K₄FeTe₃ (Cmc2₁, orthorhombic) was studied in r2SCAN, where its net spin moment equals 0.00 μB per atom. AuZn (P2₁3, cubic) was studied in r2SCAN, where its net spin moment equals 0.00 μB per atom. Y2NiSiO6 (C2/c) was studied in r2SCAN+U, where its net spin moment equals 0.00 μB per atom. PdHfO₄ (P2₁/c, monoclinic) was studied in r2SCAN, where its net spin moment equals 0.00 μB per atom. BiFe₃O₆ (Pc, monoclinic) was studied in r2SCAN+U+rVV10, where its net spin moment equals 0.00 μB per atom. Mg₅Ni₃O₈ (I4/mmm, tetragonal) was studied in r2SCAN (remark: the magnetic order is undecided), where its net spin moment equals 0.12 μB per atom. MgZn₃S₄ (I4/mmm, tetragonal) was studied in r2SCAN, where its net spin moment equals 0.00 μB per atom. BaBe₂N₂ (I4/mcm, tetragonal) was studied in SCAN, where its net spin moment equals 0.00 μB per atom. Within HSE06, Ba2CePtO6 (Fm-3m) is found to have a net spin moment of 0.00 μB per atom. Within r2SCAN, K₃PdO₂ (Pnma, orthorhombic) is found to have a net spin moment of 0.00 μB per atom. Zn₂CrN₃ (Cmc2₁, orthorhombic) was studied in r2SCAN, where its net spin moment equals 0.17 μB per atom. NbIn₃Sn (R3̄m, rhombohedral) was studied in r2SCAN+rVV10, where its net spin moment equals 0.00 μB per atom.